## SrIn2O4 (Fd-3m)
r2SCAN results
square root of the per-axis mean-square displacement (MSD) of Sr at 298 K: 0.087 Å
square root of the per-axis mean-square displacement (MSD) of In at 298 K: 0.078 Å
square root of the per-axis mean-square displacement (MSD) of O at 298 K: 0.091 Å

## Zn3BeSe4 (P-43m)
r2SCAN results
square root of the per-axis mean-square displacement (MSD) of Zn at 298 K: 0.105 Å
square root of the per-axis mean-square displacement (MSD) of Be at 298 K: 0.104 Å
square root of the per-axis mean-square displacement (MSD) of Se at 298 K: 0.089 Å

## Pb2OF2 (P42/nmc)
r2SCAN results
square root of the per-axis mean-square displacement (MSD) of Pb at 298 K: 0.107 Å
square root of the per-axis mean-square displacement (MSD) of O at 298 K: 0.111 Å
square root of the per-axis mean-square displacement (MSD) of F at 298 K: 0.153 Å

## 2H-CsNiF3
r2SCAN+U results
square root of the per-axis mean-square displacement (MSD) of Cs at 298 K: 0.161 Å
square root of the per-axis mean-square displacement (MSD) of Ni at 298 K: 0.117 Å
square root of the per-axis mean-square displacement (MSD) of F at 298 K: 0.136 Å

## RaFe2Se4 (I4/m)
r2SCAN+rVV10 results
square root of the per-axis mean-square displacement (MSD) of Ra at 298 K: 0.161 Å
square root of the per-axis mean-square displacement (MSD) of Fe at 298 K: 0.109 Å
square root of the per-axis mean-square displacement (MSD) of Se at 298 K: 0.120 Å

## PbCdOCl2 (P21/c)
r2SCAN results
square root of the per-axis mean-square displacement (MSD) of Pb at 298 K: 0.132 Å
square root of the per-axis mean-square displacement (MSD) of Cd at 298 K: 0.130 Å
square root of the per-axis mean-square displacement (MSD) of O at 298 K: 0.119 Å
square root of the per-axis mean-square displacement (MSD) of Cl at 298 K: 0.151 Å

## Sr3LaMn2W2O12 (P1)
r2SCAN+U results
square root of the per-axis mean-square displacement (MSD) of Sr at 298 K: 0.089 Å
square root of the per-axis mean-square displacement (MSD) of La at 298 K: 0.081 Å
square root of the per-axis mean-square displacement (MSD) of Mn at 298 K: 0.075 Å
square root of the per-axis mean-square displacement (MSD) of W at 298 K: 0.060 Å
square root of the per-axis mean-square displacement (MSD) of O at 298 K: 0.093 Å

## LaCoAl4 (Pmma)
r2SCAN results
square root of the per-axis mean-square displacement (MSD) of La at 298 K: 0.078 Å
square root of the per-axis mean-square displacement (MSD) of Co at 298 K: 0.069 Å
square root of the per-axis mean-square displacement (MSD) of Al at 298 K: 0.080 Å

## CuSbS3 (R-3)
r2SCAN+rVV10 results
square root of the per-axis mean-square displacement (MSD) of Cu at 298 K: 0.122 Å
square root of the per-axis mean-square displacement (MSD) of Sb at 298 K: 0.105 Å
square root of the per-axis mean-square displacement (MSD) of S at 298 K: 0.109 Å

## BaNiCr2O8 (R-3)
r2SCAN+U results
square root of the per-axis mean-square displacement (MSD) of Ba at 298 K: 0.104 Å
square root of the per-axis mean-square displacement (MSD) of Ni at 298 K: 0.082 Å
square root of the per-axis mean-square displacement (MSD) of Cr at 298 K: 0.078 Å
square root of the per-axis mean-square displacement (MSD) of O at 298 K: 0.103 Å

## NiCo2F6 (P42/mnm)
r2SCAN+U results
square root of the per-axis mean-square displacement (MSD) of Ni at 298 K: 0.076 Å
square root of the per-axis mean-square displacement (MSD) of Co at 298 K: 0.078 Å
square root of the per-axis mean-square displacement (MSD) of F at 298 K: 0.104 Å

## TaMnFeGe (F-43m)
r2SCAN results
square root of the per-axis mean-square displacement (MSD) of Ta at 298 K: 0.049 Å
square root of the per-axis mean-square displacement (MSD) of Mn at 298 K: 0.053 Å
square root of the per-axis mean-square displacement (MSD) of Fe at 298 K: 0.055 Å
square root of the per-axis mean-square displacement (MSD) of Ge at 298 K: 0.059 Å

## CaCuSF (P4/nmm)
r2SCAN results
square root of the per-axis mean-square displacement (MSD) of Ca at 298 K: 0.089 Å
square root of the per-axis mean-square displacement (MSD) of Cu at 298 K: 0.131 Å
square root of the per-axis mean-square displacement (MSD) of S at 298 K: 0.089 Å
square root of the per-axis mean-square displacement (MSD) of F at 298 K: 0.092 Å

## half-Heusler MgCuBi (F-43m)
r2SCAN results
square root of the per-axis mean-square displacement (MSD) of Mg at 298 K: 0.115 Å
square root of the per-axis mean-square displacement (MSD) of Cu at 298 K: 0.105 Å
square root of the per-axis mean-square displacement (MSD) of Bi at 298 K: 0.089 Å

## ordered In0.5Ga0.5N (I-42d)
r2SCAN results
square root of the per-axis mean-square displacement (MSD) of In at 298 K: 0.068 Å
square root of the per-axis mean-square displacement (MSD) of Ga at 298 K: 0.063 Å
square root of the per-axis mean-square displacement (MSD) of N at 298 K: 0.069 Å

## LuCuS2 (P3m1)
r2SCAN results
square root of the per-axis mean-square displacement (MSD) of Lu at 298 K: 0.083 Å
square root of the per-axis mean-square displacement (MSD) of Cu at 298 K: 0.115 Å
square root of the per-axis mean-square displacement (MSD) of S at 298 K: 0.083 Å

## MgFeGe2O6 (C2/c)
r2SCAN+U results
square root of the per-axis mean-square displacement (MSD) of Mg at 298 K: 0.077 Å
square root of the per-axis mean-square displacement (MSD) of Fe at 298 K: 0.072 Å
square root of the per-axis mean-square displacement (MSD) of Ge at 298 K: 0.063 Å
square root of the per-axis mean-square displacement (MSD) of O at 298 K: 0.079 Å

## ordered CdTe0.25S0.75 (R3m)
r2SCAN+rVV10 results
square root of the per-axis mean-square displacement (MSD) of Cd at 298 K: 0.149 Å
square root of the per-axis mean-square displacement (MSD) of Te at 298 K: 0.149 Å
square root of the per-axis mean-square displacement (MSD) of S at 298 K: 0.127 Å

## Zn3MnSe4 (P-43m)
r2SCAN results
square root of the per-axis mean-square displacement (MSD) of Zn at 298 K: 0.122 Å
square root of the per-axis mean-square displacement (MSD) of Mn at 298 K: 0.106 Å
square root of the per-axis mean-square displacement (MSD) of Se at 298 K: 0.107 Å

## Li10B14O25Cl2 (F23)
r2SCAN results
square root of the per-axis mean-square displacement (MSD) of Li at 298 K: 0.118 Å
square root of the per-axis mean-square displacement (MSD) of B at 298 K: 0.068 Å
square root of the per-axis mean-square displacement (MSD) of O at 298 K: 0.071 Å
square root of the per-axis mean-square displacement (MSD) of Cl at 298 K: 0.099 Å

## Ba4OCl6 (P63mc)
r2SCAN+rVV10 results
square root of the per-axis mean-square displacement (MSD) of Ba at 298 K: 0.121 Å
square root of the per-axis mean-square displacement (MSD) of O at 298 K: 0.116 Å
square root of the per-axis mean-square displacement (MSD) of Cl at 298 K: 0.143 Å

## Ca5N2S2 (C2/m)
r2SCAN results
square root of the per-axis mean-square displacement (MSD) of Ca at 298 K: 0.096 Å
square root of the per-axis mean-square displacement (MSD) of N at 298 K: 0.092 Å
square root of the per-axis mean-square displacement (MSD) of S at 298 K: 0.092 Å

## BaTm2O4 (Pnma)
r2SCAN results
square root of the per-axis mean-square displacement (MSD) of Ba at 298 K: 0.076 Å
square root of the per-axis mean-square displacement (MSD) of Tm at 298 K: 0.063 Å
square root of the per-axis mean-square displacement (MSD) of O at 298 K: 0.078 Å

## Cu2MnAlSe4 (I-4)
r2SCAN results
square root of the per-axis mean-square displacement (MSD) of Cu at 298 K: 0.129 Å
square root of the per-axis mean-square displacement (MSD) of Mn at 298 K: 0.118 Å
square root of the per-axis mean-square displacement (MSD) of Al at 298 K: 0.109 Å
square root of the per-axis mean-square displacement (MSD) of Se at 298 K: 0.108 Å

## TiPtSi (Pnma)
r2SCAN results
square root of the per-axis mean-square displacement (MSD) of Ti at 298 K: 0.066 Å
square root of the per-axis mean-square displacement (MSD) of Pt at 298 K: 0.060 Å
square root of the per-axis mean-square displacement (MSD) of Si at 298 K: 0.064 Å

## YF3 (P-3c1)
r2SCAN results
square root of the per-axis mean-square displacement (MSD) of Y at 298 K: 0.071 Å
square root of the per-axis mean-square displacement (MSD) of F at 298 K: 0.102 Å

## CoMn2TiO6 (R3)
r2SCAN+U results
square root of the per-axis mean-square displacement (MSD) of Co at 298 K: 0.071 Å
square root of the per-axis mean-square displacement (MSD) of Mn at 298 K: 0.066 Å
square root of the per-axis mean-square displacement (MSD) of Ti at 298 K: 0.064 Å
square root of the per-axis mean-square displacement (MSD) of O at 298 K: 0.074 Å

## type-II clathrate Ge (Fd-3m)
r2SCAN results
square root of the per-axis mean-square displacement (MSD) of Ge at 298 K: 0.083 Å

## LaNiIn4 (Cmcm)
r2SCAN results
square root of the per-axis mean-square displacement (MSD) of La at 298 K: 0.093 Å
square root of the per-axis mean-square displacement (MSD) of Ni at 298 K: 0.094 Å
square root of the per-axis mean-square displacement (MSD) of In at 298 K: 0.100 Å

## Ag2CdGeS4 (Pna21)
r2SCAN results
square root of the per-axis mean-square displacement (MSD) of Ag at 298 K: 0.187 Å
square root of the per-axis mean-square displacement (MSD) of Cd at 298 K: 0.143 Å
square root of the per-axis mean-square displacement (MSD) of Ge at 298 K: 0.106 Å
square root of the per-axis mean-square displacement (MSD) of S at 298 K: 0.130 Å

## Pr3Al4Si6 (P-3m1)
r2SCAN results
square root of the per-axis mean-square displacement (MSD) of Pr at 298 K: 0.078 Å
square root of the per-axis mean-square displacement (MSD) of Al at 298 K: 0.089 Å
square root of the per-axis mean-square displacement (MSD) of Si at 298 K: 0.084 Å

## huntite-type YAl3(BO3)4
r2SCAN results
square root of the per-axis mean-square displacement (MSD) of Y at 298 K: 0.072 Å
square root of the per-axis mean-square displacement (MSD) of Al at 298 K: 0.059 Å
square root of the per-axis mean-square displacement (MSD) of B at 298 K: 0.063 Å
square root of the per-axis mean-square displacement (MSD) of O at 298 K: 0.072 Å